According to HSE06, O_i near the o-Hf0.5Zr0.5O2(100)/a-SiO2 interface (1.2 Å from interface 1 on the a-SiO2 side, q = +2: 1 O + 1 Si neighbours, q = -2: 1 Hf + 1 Si neighbours) (remark: one site in one model; this method missed its lab check) has an isotropic HFCC (17O) of the atom with the largest spin population, charge state -1 of -41.7 MHz. According to HSE06, an O vacancy with added S near the interface of amorphous SiO2 on amorphous InGaZnO4 (6.4 Å into the amorphous InGaZnO4 from interface 1) (remark: one site in one model; this method missed its lab check) has an isotropic HFCC (17O) of the atom with the largest spin population, charge state +1 of -99.3 MHz. According to HSE06, interstitial O near the interface of orthorhombic Hf0.5Zr0.5O2(100) on amorphous Al2O3 (0.6 Å into the orthorhombic Hf0.5Zr0.5O2 from interface 1, bonded to 1 Hf + 1 O + 1 Zr at charge 0, bonded to 2 Al + 1 Hf + 1 Zr at charge -2) (remark: one site in one model; the defect moves or rebonds away from this site; this method missed its lab check) has an isotropic HFCC (17O) of the atom with the largest spin population, charge state -1 of -49.7 MHz. At the HSE06 level, interstitial O near the interface of amorphous ZrO2 on amorphous Al2O3 (2.6 Å into the amorphous Al2O3 from interface 2, bonded to 2 Al + 1 O at charge +2, bonded to 3 Al at charge -2) (remark: one site in one model; this method missed its lab check) shows an isotropic HFCC (17O) of the atom with the largest spin population, charge state +1 of -65.5 MHz.